With ωB97M-V/C-PCM//B3LYP-D4, we obtain for the aqueous etch step in which HF₂⁻ breaks the Si-O bond of the Al-silicate cluster SiF₃-OAl(OH)₂(H₂O) (3 extra explicit H2O, [etchant] = 1 M, associative pathway) (remark: this method missed its lab check; in ωB97M-V/SMD it lies below a neighboring minimum, so is no barrier from that side; includes the metal's uptake of water; the metal may hold too few waters; forms with a further bridge, which can be much lower, were left out) a TS2 free energy vs. free reactants (2 H transfers, 25 °C) of -34.9 kJ/mol. With r²SCAN-D4/SMD//B3LYP-D4, we obtain for the SiF₃-N(SiH₃)₂ + H₃PO₄ reaction in water (Si–N bond breaking, silicon nitride cluster model) (2 extra explicit H2O, [etchant] = 1 M, associative pathway) (remark: this method missed its lab check; in ωB97M-V/SMD it lies below a neighboring minimum, so is no barrier from that side) a ΔG of TS2 vs. separated reactants (H transfer, 25 °C) of 12.7 kJ/mol. Calculations on the aqueous cleavage of the Si-Si bond of SiH(OH)-Si on an edge of a ten-atom cage cut from silicon and capped with H, as on a (100) face (a cluster model of silicon) by acid hydrolysis with H3O⁺ (3 extra explicit H2O, [etchant] = 1 M, direct route, no adduct) with PBE0-D3(BJ)/SMD//B3LYP-D4 (remark: this method missed its lab check; in ωB97M-V/SMD it lies below a neighboring minimum, so is no barrier from that side; probably too high, as the hydronium must stay beside the bond) yield a TS2 free energy vs. free reactants (2 H transfers, 25 °C) of 115.5 kJ/mol. With LC-ωPBE-D3(BJ)/SMD//B3LYP-D4, we obtain for the reaction of the F⁻ anion with Si(OSiH₃)F₂–OSiH₃ (model compound for SiO₂) that cleaves the Si–O linkage in water (without additional explicit water molecules, etchant 1 mol L⁻¹, associative route) (remark: this method missed its lab check; no saddle was found, so a constrained structure stands in for it; in ωB97M-V/SMD it lies below a neighboring minimum, so is no barrier from that side; with so few waters the separated reactants lie too high, so the etchant seems too reactive) a Gibbs energy at 25 °C of the second transition state, where the silicon–oxygen bond breaks, referenced to infinitely separated reactants of 40.1 kJ/mol. With LC-ωPBE-D3(BJ)/SMD//B3LYP-D4, we obtain for aqueous Si-O scission with H₃PO₄ as the etching species (Si(OSiH₃)F₂-OSiH₃ cluster for SiO₂) (4 extra explicit H2O, [etchant] = 1 M, associative pathway) (remark: this method missed its lab check; in ωB97M-V/SMD it lies below a neighboring minimum, so is no barrier from that side) a ΔG of TS2 vs. separated reactants (H transfer, 25 °C) of 39.3 kJ/mol. Calculations on the aqueous cleavage of the Si-O bond of Si(OH)2-O in the ring Si(OH)2O(SiH2O)4 (a cluster model of SiO2) by HF with H3PO4 (3 further explicit waters, etchant at 1 mol/L, its parts already together, associative path) with ωB97M-V/C-PCM//B3LYP-D4 (remark: this method missed its lab check; in ωB97M-V/SMD it lies below a neighboring minimum, so is no barrier from that side) yield a ΔG of TS2 vs. separated reactants (H transfer, 25 °C) of 26.6 kJ/mol. Calculations on the aqueous cleavage of the Si-O bond of Si(GeH3)3-OH (a cluster model of SiGe) by water (3 further explicit waters, in pure water, associative path) with PBE0-D3(BJ)/SMD//B3LYP-D4 (remark: this method missed its lab check; in ωB97M-V/SMD it lies below a neighboring minimum, so is no barrier from that side) yield a Gibbs energy of the Si–O cleavage/H-transfer transition state TS2 at 25 °C relative to the reactants at infinite separation of 75.9 kJ/mol. With r²SCAN-D4/SMD//B3LYP-D4, we obtain for aqueous-phase Si–Br bond breaking by F⁻ attack on a Si(SiH₃)₃–Br cluster representing silicon after halogen etching (3 extra explicit H2O, [etchant] = 1 M, associative pathway) (remark: this method missed its lab check; no saddle was found, so a constrained structure stands in for it) a Gibbs energy at 25 °C of the second transition state, where the silicon–bromine bond breaks, referenced to infinitely separated reactants of -28.0 kJ/mol.